## hexagonal Ni6Ge2P (space group P-62m, hexagonal)
r2SCAN meta-GGA results
remark: metallic, and in good metals electrons carry most of the heat
bulk modulus divided by modulus of rigidity: 2.97
compressional wave velocity: 5.77 km s⁻¹
transverse wave speed c_T: 2.78 km s⁻¹
mean sound speed: 3.12 km s⁻¹
characteristic Debye temperature Θ: 413 K
minimum lattice thermal conductivity κ_min: 1.2 W/(m K)

## rhombohedral thallium molybdenum fluoride (Tl3MoF6) (space group R-3m, rhombohedral)
r2SCAN+U shifted to the HSE06 gap results
long-wavelength limit of the optical refractive index n_∞: 1.95
optical permittivity ε_opt: 3.78
refractive index at a wavelength of 589 nm: 2.03
double refraction at long wavelengths: 0.004
optical anisotropy Δn (589 nm): 0.009
direct absorption onset at α = 1 μm⁻¹: 2.84 eV

## monoclinic C12H8CdN8 (space group C2/c, monoclinic)
r2SCAN+rVV10 results
nearest-neighbour bond length d(C–H): 1.08 Å
first-neighbor distance r(N–N): 1.15 Å
nearest-neighbour bond length d(C–N): 1.33 Å
first-neighbor distance r(C–C): 1.36 Å
nearest-neighbour bond length d(Cd–N): 2.36 Å

## LiCaYS3 (space group C2/m)
r2SCAN+SOC results
magnitude of the valence-band spin splitting: 0.00 meV
valence-band spin-splitting coefficient α: 0.00 eV Å
magnitude of the conduction-band spin splitting: 0.00 meV
spin-splitting parameter α of the conduction band: 0.00 eV Å

## tetragonal Y-Ru-Ga compound Y5Ru2Ga (space group I4/mcm, tetragonal)
r2SCAN meta-GGA results
nearest-neighbour bond length d(Y–Ru): 2.83 Å
nearest-neighbour bond length d(Y–Ga): 3.23 Å

## ZnGa2Br8 (space group C2/m)
r2SCAN+rVV10 results
E_above_hull: 11 meV/atom
atomization energy per atom: 2.71 eV/atom
crystallographic density D_x: 4.24 g/cm3

## monoclinic lead manganese rhenium oxide (Pb2MnReO6) (space group C2/m, monoclinic)
r2SCAN+U results
average partial charge on lead by Bader partitioning: 1.45 e
average partial charge on manganese by Bader partitioning: 1.58 e
average partial charge on rhenium by Bader partitioning: 2.80 e
average partial charge on oxygen by Bader partitioning: -1.21 e

## orthorhombic Mg-Pd-Ag compound Mg2Pd3Ag3 (space group Pmmm, orthorhombic)
r2SCAN meta-GGA results
electric field gradient (EFG) V_zz at magnesium nuclei: 0.41 ×10²¹ V/m²
asymmetry parameter η of the Mg EFG tensor: 0.70
abs(C_Q) for Mg: 1.96 MHz
highest zero-field quadrupole resonance frequency of the Mg nuclei: 0.546 MHz